Computed values

Ba1 In2 Ir1 (space group Cmcm, orthorhombic), (001) slab, thickness t = 16.1 Å; r2SCAN; mean distance to the nearest neighbour 2.835 Å; distance between the film's outermost nuclei 14.95 Å; shortest distance between two atoms 2.682 Å
Nb1 Sb1 Zr1 (space group Pnma, orthorhombic), (100) slab, thickness t = 3.7 Å; r2SCAN; mean distance to the nearest neighbour 2.804 Å; distance between the film's outermost nuclei 1.920 Å; shortest distance between two atoms 2.780 Å
Pt5 Rh4 Zn1 (space group P4/mmm, tetragonal), (110) slab, thickness t = 7.7 Å; r2SCAN; mean distance to the nearest neighbour 2.662 Å; distance between the film's outermost nuclei 6.175 Å; shortest distance between two atoms 2.592 Å
YRhIn (space group P-62m), (10-10) surface, 12.8 Å film; r2SCAN; mean distance to the nearest neighbour 2.802 Å; distance between the film's outermost nuclei 11.26 Å; shortest distance between two atoms 2.731 Å
Cu1 Ge1 Si1 Ti1 (space group P4/nmm, tetragonal), (100) slab, thickness t = 9.0 Å; r2SCAN; mean distance to the nearest neighbour 2.492 Å; distance between the film's outermost nuclei 7.706 Å; shortest distance between two atoms 2.416 Å
Ag3 Au4 (space group Immm, orthorhombic), (010) slab, thickness t = 10.2 Å; r2SCAN; mean distance to the nearest neighbour 2.871 Å; distance between the film's outermost nuclei 8.254 Å; shortest distance between two atoms 2.863 Å
Be1 Sb2 Sn1 (space group I4̄2d, tetragonal), (110) slab, thickness t = 14.9 Å; r2SCAN; mean distance to the nearest neighbour 2.539 Å; distance between the film's outermost nuclei 13.53 Å; shortest distance between two atoms 2.409 Å
Ba3 P4 Zn2 (space group C2/m, monoclinic), (010) slab, thickness t = 6.5 Å; r2SCAN; mean distance to the nearest neighbour 2.568 Å; distance between the film's outermost nuclei 4.591 Å; shortest distance between two atoms 2.094 Å
Cu3 Mg3 Y1 (space group P6₃/m, hexagonal), (0001) slab, thickness t = 6.5 Å; r2SCAN; mean distance to the nearest neighbour 2.649 Å; distance between the film's outermost nuclei 4.671 Å; shortest distance between two atoms 2.569 Å
Cr2 Mn1 O8 Te1 (space group Cmmm, orthorhombic), (100) slab, thickness t = 9.5 Å; r2SCAN (remark: not the ground state); mean distance to the nearest neighbour 1.867 Å; distance between the film's outermost nuclei 8.641 Å; shortest distance between two atoms 1.759 Å
Ruddlesden-Popper Rb₃Cd₂Cl₇, (001) slab, thickness t = 13.1 Å; HSE06; mean distance to the nearest neighbour 2.823 Å; distance between the film's outermost nuclei 10.40 Å; shortest distance between two atoms 2.542 Å
Cu1 Ni3 (space group P4/mmm, tetragonal), (110) slab, thickness t = 5.2 Å; r2SCAN; mean distance to the nearest neighbour 2.423 Å; distance between the film's outermost nuclei 3.520 Å; shortest distance between two atoms 2.402 Å
Ba1 Cu1 Si1 (space group P2₁3, cubic), (001) slab, thickness t = 13.1 Å; r2SCAN; mean distance to the nearest neighbour 2.573 Å; distance between the film's outermost nuclei 12.04 Å; shortest distance between two atoms 2.242 Å
MgSc2Zn (space group P4mm), (110) surface, 8.9 Å film; r2SCAN; mean distance to the nearest neighbour 2.872 Å; distance between the film's outermost nuclei 6.651 Å; shortest distance between two atoms 2.781 Å
Zr2CoS4 (space group Cm), (010) surface, 3.6 Å film; PBEsol; mean distance to the nearest neighbour 2.279 Å; distance between the film's outermost nuclei 3.942 Å; shortest distance between two atoms 2.159 Å
Be2 Ca1 N2 (space group I4/mcm, tetragonal), (100) slab, thickness t = 11.1 Å; HSE06; mean distance to the nearest neighbour 1.751 Å; distance between the film's outermost nuclei 9.975 Å; shortest distance between two atoms 1.505 Å